Simulation summary

Q: What does r2SCAN-D4//ωB97X-D3(BJ) give for the exchange reaction MoO2I2(g) + SiCl4(g) → MoO2ClI(g) + SiCl3I(g) (remark: not checked against measurements)?
A: The 298 K reaction enthalpy is 20.4 kJ/mol.

Task: estimate the GGA-PBEsol result for the band of the Si-O stretch of O bonded to Hf and Si (mixed with the Hf-O stretch of O bonded to Hf and Si; one mode per cell) at the reacting site before the step Hf-O-H* + Ti(OMe)4 → Hf-O-Ti(OMe)3* + MeOH (earlier: HfCl4 binds at O-H and loses Cl as HCl, then H2O replaces the grafted group's Cl with OH, releasing HCl (three times)) on α-cristobalite SiO2(101) surface with 4.9 single silanol groups per nm² (cell covering 1.6 square nanometres) (remark: not checked against measurements; rough, from few k-points).
Answer: absolute IR intensity A per cell (E ∥ surface, both directions summed) 34 km/mol

Task: estimate the r²SCAN result for the vacancy–S complex (Va_Si–S_C) in 4H-SiC (on a hexagonal C lattice site and a quasi-cubic Si lattice site, total spin moment 2 μB in the 0 charge state and 1 μB in the -1 charge state) (remark: the spin is unsure; such energies were too low in their lab check).
Answer: vertical transition energy for radiative electron capture, initial charge state 0 0.85 eV, vertical optical transition energy for electron ionization at q = -1 1.41 eV, photon energy of vertical emission on hole capture at charge -1, if radiative 1.20 eV and E_opt (vertical), hole photoionization to the valence band from charge 0 1.76 eV

Task: estimate the ωB97X-D3(BJ) result for the gas-phase acac/silyl exchange Ir(acac)(cod) + SiH2Cl2 → Ir(SiHCl2)(cod) + Hacac (Hacac: acetylacetone (enol), acac: acetylacetonate, cod: 1,5-cyclooctadiene).
Answer: d(Ir-O) for the reacting bond of reactant 1 2.06 Å, MBO of the reacting Ir–O bond in reactant 1 0.87, Hirshfeld charge of Ir in the first reactant 0.20 e, separation between the H and Si atoms of the second reactant's reacting bond 1.47 Å and Mayer bond index for the H-Si bond that reacts in the second reactant 0.94

Q: What does harmonic transition-state theory on RPBE//rev-vdW-DF2 give for the surface reaction Ta(CH3)2(NH)Cl2* → Ta(CH3)2Cl2* + NH* on the N termination of ε-phase TaN(10-11) (remark: the barrier may be far too high, as the path may not begin at the reactant's lowest pose; only an estimate, as no saddle converged)?
A: The log10 k_fwd (s⁻¹) at 200 °C is 8.5, the log10 k_fwd (s⁻¹) at 300 °C is 9.5, the log10 k_fwd (s⁻¹) at 400 °C is 10.2 and the lg(k_rev/s⁻¹) at 300 °C, site-normalised, unit coverages is 6.0.

Q: What does RPBE on rescaled r2SCAN geometries give for the Cu_Ru + C_i defect complex in RuAl (#221) (CsCl-type, supercell with 108 lattice sites) (remark: not checked against measurements)?
A: The E_bind for the most energetically favourable geometry found (positive if bound) is -0.069 eV.

Task: estimate the HSE result for P on Ge's site next to a vacancy of Ge in diamond-cubic Ge (Fd-3m) (in its lowest form at each charge) (remark: the spin is unsure).
Answer: charge-state -1 relaxation volume, Fermi level pinned to the valence band edge -20.3 Å^3, ΔV_rel (q = -1, EF = EC) -28.4 Å^3, rate of change of the formation energy with equibiaxial tensile strain in (001), charge -1, Fermi level at the top of the valence band 120 meV/%, rate of change of the formation energy with uniaxial-stress tensile strain along [110], q = -1, Fermi energy at the valence band edge, lowest value over orientations 17 meV/% and max ∂E_form/∂ε for [110] uniaxial stress, tension positive, maximum taken over orientations, charge state q = -1, εF = VBM 100 meV/%

Q: What does transition-state theory on rev-vdW-DF2//r2SCAN+rVV10 give for the reaction In(CH3)3(g) → In(CH3)2* + CH3* (dissociative adsorption) at two atoms of one trimer (bare As and bare As) on clean InAs(111)B-2×2 (1.92 nm² cell) (remark: r2SCAN+rVV10 missed its lab check on barriers)?
A: The decadic logarithm of the rate per available site in 1/s, from the gas phase over the barrier, at 1 Torr and 400 °C is -4.0, the decadic logarithm of the rate per available site in 1/s, from the gas phase over the barrier, at 1 Torr and 550 °C is -3.2, the decadic logarithm of the rate per available site in 1/s, from the gas phase over the barrier, at 1 Torr and 700 °C is -2.6, the log10 k (s⁻¹) for barrier crossing from the adsorbed state, 400 °C is 4.7, the log10 k (s⁻¹) for barrier crossing from the adsorbed state, 550 °C is 6.1 and the log10 k (s⁻¹) for barrier crossing from the adsorbed state, 700 °C is 7.1.

Q: What does HSE give for interstitial O near the interface of Si4O5N2 on Si(001) (2.7 Å into the amorphous Si4O5N2 from interface 1, bonded to 1 N + 1 Si at charge 0, bonded to 2 Si at charge -2) (remark: one site in one model; not converged with the cell's size; this method missed its lab check)?
A: The thermodynamic charge-state transition energy (-1/-2) measured from the valence band top of amorphous Si4O5N2 is 3.00 eV and the E_CBM(a-Si4O5N2) − ε(-1/-2) is 3.00 eV.

Task: estimate the r2SCAN+rVV10 result for a C atom (in a molecule with no bond to the surface; bonded to N and 2 C; C-N 1.35 Å, C-C 1.39 to 1.41 Å) of intact adsorbed benzotriazole on β-Si3N4(0001) (6.0 NH2/nm², 6.0 NH/nm²) (adsorption density 0.67 nm⁻²).
Answer: perpendicular height above the outermost heavy atom of the adsorbate-free substrate 2.5 Å

Task: estimate the PBEsol with a finer k-mesh on r2SCAN+rVV10 geometries result for a Pca2_1 Hf0.5Zr0.5O2(001) ferroelectric capacitor with Si-terminated MoSi2(001) electrodes under short-circuit boundary conditions (8 cation planes thick, ordered alloy, tetragonal MoSi2 strained to fit the film, abrupt single-domain model, polarization counted from cubic fluorite) (remark: the same calculation in r2SCAN+rVV10 missed its lab check; includes any change in the interface's bonding).
Answer: n-type Schottky barrier for P away from the electrode relative to P toward it -0.92 eV

Q: What does PBEsol ΔSCF on HSE06 geometries give for an Al atom (bonded to 1 H at 1.78 Å, 3 O at 1.83 to 2.17 Å and 1 N at 1.91 Å; 1.9 Å from the defect's centre; 1.1 Å into the amorphous Al2O3 from the interface at the N face (000-1) of Al0.25Ga0.75N) at an O vacancy (charge 0; 1.7 Å into the amorphous Al2O3 from the interface at the N face (000-1) of Al0.25Ga0.75N) in a stack of Al2O3 on (0001) Al0.25Ga0.75N (remark: atoms' shifts narrowly missed their lab check; one small model of the interface; the glass has partly ordered; atoms move off their sites; a bond of the stack has broken; the frozen core made Al's shifts 12% off in test molecules)?
A: The ΔEB(Al 2p) relative to the same atom in the defect-free system is 0.32 eV, the initial-state contribution to the Al 2p core-level shift relative to the same atom without the defect is 0.54 eV and the final-state contribution to the Al 2p core-level shift relative to the same atom without the defect is -0.22 eV.

Q: What does rev-vdW-DF2 give for HCOOH* → CHOH* + O*, Ru(0001), 1.9 chd nm⁻² precoverage (1.59 nm² cell, chd: 1,3-cyclohexadiene) (remark: this method missed its lab check on clean surfaces' barriers; an adsorbed state may be short-lived)?
A: The reverse barrier referenced to the products adsorbed separately is 1.35 eV.

Q: What does GGA-PBEsol give for the band of the umbrella of CH3 bonded to Si (one mode per cell) at the reacting site after the step SiMe3(NMe2) → SiMe3* + NMe2* on adsorbate-free W(110) (cell covering 1.1 square nanometres) (remark: such values missed their lab check in r2SCAN+rVV10; the product may have lower forms)?
A: The ω_harm is 1168 cm^-1.

Q: What does r²SCAN give for Ta_i diffusion in monoclinic ZrO2 (#14) (path: the lowest for long-range travel along one line, charge +2) (remark: not checked against measurements)?
A: The migration barrier is 2.67 eV.

Q: What does HSE06 ΔSCF on r2SCAN geometries give for an O atom (neighbours Ga at 1.85 Å (which has 4 O), Zn at 1.91 Å (4 O), In at 2.11 Å (5 O)) in amorphous mixed oxide of indium, gallium and zinc in the atomic proportions 1:1:4 (defect-free, melt-quenched sample 5) (remark: not checked against measurements; a learned potential made the glass)?
A: The O 1s binding energy relative to the average for oxygen in the defect-free film is -0.41 eV.

Task: estimate the RPBE result for the vacancy–Co complex (Va_Ta–Co_Ta) in Ta (#229) (in the lowest-energy configuration along its migration path) (remark: the same calculation in PBEsol missed its lab check).
Answer: relaxation volume ΔV_rel -16.6 Å^3

Task: estimate the r2SCAN-D4//ωB97X-D3(BJ) result for the gas-phase dissociative electron attachment e⁻ + IrCp(CO)(NCMe) → IrCp(NCMe)⁻ + CO (NCMe: acetonitrile) (remark: not checked against measurements).
Answer: thermodynamic threshold energy at 0 K 1.37 eV

Q: What does HSE06 ΔSCF on r2SCAN+rVV10 geometries give for a surface O atom (bonded to 2 Hf, and to Si of the adsorbate; 0.2 Å below the adsorbate-free surface's top heavy atom; one of 2 alike) beside intact adsorbed Si2Cl6 on clean m-HfO2(001) (adsorption density 0.95 nm⁻²) (remark: its lab check passed, but had no case like this; the surface is metastable, as it has a lower form; at best metastable, as a reacted form is lower)?
A: The O 1s binding energy (referenced to the vacuum level of the adsorbate-free surface, calibrated to one measured line) is 535.75 eV and the O 1s binding energy shift relative to the substrate peak is -0.29 eV.

Task: estimate the r²SCAN result for Zn-site Sn (Sn_Zn) in ZnTe (N↑ − N↓ equivalent to 0 μB at q = +2 and 1 μB at q = +1) (remark: such values missed their lab check).
Answer: full width at half maximum of the emission band at 0 K for electron capture at charge +2 0.17 eV

Task: estimate the r²SCAN result for interstitial hydrogen near the interface of a HfO2 layer on In-terminated InAs(001) (1.3 Å into the InAs from interface 1, the upper cation-terminated (001) face of InAs against HfO2, bonded to 1 O at charge +1, bonded to 1 O at charge -1) (remark: one site in one model; one charge is only metastable; its depth differs with its charge; the same calculation in HSE06 missed its lab check).
Answer: +1/0 CTL relative to the InAs VBM 2.20 eV

Q: What does r²SCAN give for an O atom (bonded to 3 In and 1 Ga; 3.65 Å from the defect) at interstitial H (charge -1; as H on metal; nearest metals In at 1.8 Å, In at 2.0 Å, Ga at 2.4 Å, Ga at 3.3 Å and Ga at 3.6 Å) in amorphous In-Ga-O with In:Ga = 2:1 (remark: such values missed their lab check; a learned potential made the glass; usually not the lowest form at this charge)?
A: The ¹⁷O quadrupolar coupling constant C_Q is -0.90 MHz and the asymmetry parameter η of the electric field gradient tensor is 0.56.

Q: What does ωB97M-V//ωB97X-D3(BJ) give for gaseous Co(CO)2(NO)(NMe3) (name: dicarbonyl(nitrosyl)(trimethylamine)cobalt) (remark: spin-contaminated)?
A: The Co(3d) character of the attached electron's orbital after anion fragmentation is 82 %, the Co(4s) character of the attached electron's orbital after anion fragmentation is 8 % and the √⟨r²⟩ for the orbital holding the added electron in the fragmented anion is 1.1 Å.

Task: estimate the DD-r2SCAN result for F on O's site next to a vacancy of In in bixbyite In2O3 (Ia-3) (on the In site with 6 O neighbours at a mean 2.19 Å, net spin 2 μB at charge +2 and 1 μB at charge +1) (remark: the same atoms are lower as another defect; such values missed their lab check).
Answer: full width at half maximum of the emission band at 0 K for electron capture at charge +2 0.49 eV

Q: What does ωB97X-D3(BJ) give for the product complex of the gas-phase protolysis Rh(hfac)(CO)2 + HCl → RhCl(CO)2 + Hhfac (singlet; Hhfac: hexafluoroacetylacetone (enol), hfac: hexafluoroacetylacetonate)?
A: The Rh-O internuclear distance for the bond broken in going from reactants to products is 2.12 Å, the MBO of the Rh–O bond that breaks in the reaction is 0.14, the H-Cl internuclear distance for the bond broken in going from reactants to products is 2.19 Å, the MBO of the H–Cl bond that breaks in the reaction is 0.15, the Rh-Cl internuclear distance for the bond formed in going from reactants to products is 2.33 Å and the Mayer bond index of the Rh-Cl bond that the reaction creates is 0.67.

Q: What does r2SCAN ΔSCF on r2SCAN+rVV10 geometries give for a C atom (in C4H10O2Sb; bonded to 3 H and C; one of 2 alike) of the adsorbed product of the step Si-H* + Sb(OEt)3 → Si-Sb(OEt)2* + EtOH on 2×1-reconstructed Si(100) slab with both atoms of every dimer singly H-terminated (adsorption density 0.85 nm⁻²) (remark: its lab check passed, but had no case like this; the product may have lower forms; less sure, as electrons probably drifted into a level that the hole pulls down)?
A: The C 1s binding energy (referenced to the vacuum level of the adsorbate-free surface, calibrated to one measured line) is 289.42 eV.

Q: What does GGA-PBEsol give for the band of the bend of CH bonded to two C, Ir and Pt (mixed with the bend of CH bonded to two C and Pt; C-C stretch of CH bonded to two C and Pt; the 2nd highest in wavenumber of 4 such; one mode per cell) at the reacting site after the step Pt(MeCp)Me3 → C9H15Pt* + H* (Pt(MeCp)Me3 dissociates at a C-H bond of the ring's methyl) on Ir(111) surface with a (2×2) overlayer of O in fcc hollows at 0.25 ML coverage (cell covering 1.0 square nanometres) (remark: not checked against measurements; the product may have lower forms)?
A: The out-of-plane IR intensity per cell is 0.1 km/mol.

Q: What does r2SCAN+rVV10//rev-vdW-DF2 give for the reaction Si3H8* → SiH3SiHSiH3* + H* on Si-terminated TaSi2(10-12) precovered with 7.9 CH3 per nm² (1.53 nm² cell) (remark: not checked against measurements; the surface itself rearranges; the layer rearranges into a lower form than its reference; an adsorbed state may be short-lived; it may split as it lands; the layer rearranges into a higher form than its reference, and a lower one may exist; the layer has a lower arrangement that the search missed)?
A: The ΔrE for separately adsorbed species is -0.62 eV.

Q: What does rev-vdW-DF2//r2SCAN+rVV10 give for MoO2Cl2 adsorbate on MgO(111) hydroxylated to 13.1 bridging OH per nm² (adsorbed without dissociation, 1.09/nm²) (remark: not checked against measurements; a bond of the surface opens)?
A: The Ead (negative values indicate attraction to the surface) is -1.12 eV.

Q: What does transition-state theory on RPBE with r2SCAN+rVV10's prefactor give for one Nb adatom at the A step of Al(111), the step with a square microfacet (remark: the same calculation in r2SCAN+rVV10 missed its lab check on barriers; the adatom is metastable, as it's lower once it enters or rearranges the surface; functionals disagree on its spin)?
A: The terrace hopping rate per path at 25 °C is 2e+10 s⁻¹ and the terrace hopping rate per path at 100 °C is 5.3e+10 s⁻¹.

Task: estimate the r2SCAN+rVV10 result for a C atom (in C2H6Al; bonded to 3 H and Al, and to Ti of the surface) of reacted AlHMe2 (split into C2H6Al (on Si and Ti) and H (on Si and Ti)) on bare (001) surface of C54-TiSi2 (adsorption density 0.64 nm⁻²) (remark: the thin slab distorts; the surface is metastable, as it has a lower form; other products may be lower).
Answer: smallest bond length d(C–H) 1.09 Å, longest C–H bond length 1.11 Å, d(C–Al) 2.00 Å, C–Ti bond length to the surface 2.72 Å and perpendicular height above the outermost heavy atom of the adsorbate-free substrate 2.7 Å

Task: estimate the r2SCAN ΔSCF on r2SCAN+rVV10 geometries result for an O atom (bonded to Ru; one of 2 alike) of intact adsorbed RuO4 on pristine anatase TiO2(101) (adsorption density 0.86 nm⁻²) (remark: its lab check passed, but had no case like this).
Answer: initial-state O 1s chemical shift referenced to the substrate signal 2.74 eV